First-principles data

LiMnO(AsO<sub>4</sub>) (P-1); r²SCAN+U; D<sub>calc</sub>: 4.35 g/cm^3; energy relative to competing phases: 30 meV atom⁻¹
Cs<sub>2</sub>SiH<sub>2</sub>Br<sub>4</sub> (I4/mmm), gap: G0W0, wavelength: 589, thickness: 500; r²SCAN+rVV10; theoretical Kane energy parameter of the lowest vertical band-to-band transition: 0.00 eV
BaEu<sub>2</sub>(BO<sub>3</sub>)<sub>2</sub> (Cm); r2SCAN; magnetic moment per atom: 1.27 μ_B/atom
karrooite (MgTi2O5) (Cmcm); DD-r²SCANH; theoretical energy gap: 5.20 eV [experiment: band gap = 3.6 eV (298 K)]
KBaBi (F-43m); vdW-DF-cx; enthalpy of formation: -0.70 eV atom⁻¹
Ag<sub>3</sub>NbSe<sub>3</sub>S (R3m); r²SCAN+rVV10; enthalpy of formation: -0.46 eV atom⁻¹
defect pyrochlore PbRuO<sub>3</sub>; r²SCAN+rVV10; D<sub>calc</sub>: 8.80 g/cm^3; energy relative to competing phases: 66 meV atom⁻¹; cohesive energy per atom: 4.88 eV atom⁻¹; total DOS at the Fermi energy: 0.37 per eV per atom
MgHSCl (P63mc); G0W0 with the Bethe-Salpeter equation (from r²SCAN); theoretical optical bandgap at the G0W0/BSE level: 5.67 eV; G0W0-BSE energy of the first direct exciton: 5.67 eV; theoretical exciton binding energy E<sub>b</sub> accounted for in the optical band gap: 0.65 eV